DFT results

compound & symmetry & theory & result \\
\hline
C54 TiGe2 & Fddd & DFT (r2SCAN) & rms displacement along one axis at 0 K (Ti) 0.040 Å; rms displacement along one axis at 0 K (Ge) 0.040 Å \\
zircon-type YAsO4 & I41/amd & DFT (r2SCAN) & rms displacement along one axis at 0 K (Y) 0.034 Å; rms displacement along one axis at 0 K (As) 0.033 Å; rms displacement along one axis at 0 K (O) 0.059 Å \\
HfZr$_{2}$Pt$_{4}$Sb$_{4}$ & I$\bar{4}$2m & DFT (r2SCAN) & rms displacement along one axis at 0 K (Hf) 0.029 Å; rms displacement along one axis at 0 K (Zr) 0.033 Å; rms displacement along one axis at 0 K (Pt) 0.030 Å; rms displacement along one axis at 0 K (Sb) 0.033 Å \\
CaSe2O5 & Pbcn & DFT (r2SCAN) & rms displacement along one axis at 0 K (Ca) 0.050 Å; rms displacement along one axis at 0 K (Se) 0.045 Å; rms displacement along one axis at 0 K (O) 0.070 Å \\
spinel Si$_{3}$N$_{4}$ & - & DFT (r2SCAN) & rms displacement along one axis at 0 K (Si) 0.037 Å; rms displacement along one axis at 0 K (N) 0.044 Å \\
Ni3AuSi6 & R-3m & DFT (r2SCAN) & rms displacement along one axis at 0 K (Ni) 0.038 Å; rms displacement along one axis at 0 K (Au) 0.038 Å; rms displacement along one axis at 0 K (Si) 0.047 Å \\
ZrVO$_{4}$ & P2/c & r2SCAN+U & rms displacement along one axis at 0 K (Zr) 0.032 Å; rms displacement along one axis at 0 K (V) 0.036 Å; rms displacement along one axis at 0 K (O) 0.052 Å \\
GaMoF$_{6}$ & R$\bar{3}$ & r2SCAN+U & rms displacement along one axis at 0 K (Ga) 0.037 Å; rms displacement along one axis at 0 K (Mo) 0.034 Å; rms displacement along one axis at 0 K (F) 0.062 Å \\
Na2PdH4 & I4/mmm & DFT (r2SCAN) & rms displacement along one axis at 0 K (Na) 0.074 Å; rms displacement along one axis at 0 K (Pd) 0.045 Å; rms displacement along one axis at 0 K (H) 0.151 Å \\
alumotantite (AlTaO$_{4}$) & - & DFT (r2SCAN) & rms displacement along one axis at 0 K (Al) 0.042 Å; rms displacement along one axis at 0 K (Ta) 0.026 Å; rms displacement along one axis at 0 K (O) 0.050 Å \\
SrNi$_{2}$P$_{4}$ & Fddd & DFT (r2SCAN) & rms displacement along one axis at 0 K (Sr) 0.045 Å; rms displacement along one axis at 0 K (Ni) 0.042 Å; rms displacement along one axis at 0 K (P) 0.047 Å \\
MgGaAlTe$_{4}$ & I$\bar{4}$ & r2SCAN+rVV10 & rms displacement along one axis at 0 K (Mg) 0.063 Å; rms displacement along one axis at 0 K (Ga) 0.047 Å; rms displacement along one axis at 0 K (Al) 0.055 Å; rms displacement along one axis at 0 K (Te) 0.042 Å \\
monazite LaPO$_{4}$ & - & DFT (r2SCAN) & rms displacement along one axis at 0 K (La) 0.033 Å; rms displacement along one axis at 0 K (P) 0.039 Å; rms displacement along one axis at 0 K (O) 0.059 Å \\
La$_{2}$N$_{2}$Se & C2/c & DFT (r2SCAN) & rms displacement along one axis at 0 K (La) 0.034 Å; rms displacement along one axis at 0 K (N) 0.060 Å; rms displacement along one axis at 0 K (Se) 0.041 Å \\
CaPtIn$_{2}$ & Cmcm & DFT (r2SCAN) & rms displacement along one axis at 0 K (Ca) 0.055 Å; rms displacement along one axis at 0 K (Pt) 0.033 Å; rms displacement along one axis at 0 K (In) 0.039 Å \\
AgGa5Se8 & C2 & DFT (r2SCAN) & rms displacement along one axis at 0 K (Ag) 0.051 Å; rms displacement along one axis at 0 K (Ga) 0.045 Å; rms displacement along one axis at 0 K (Se) 0.044 Å \\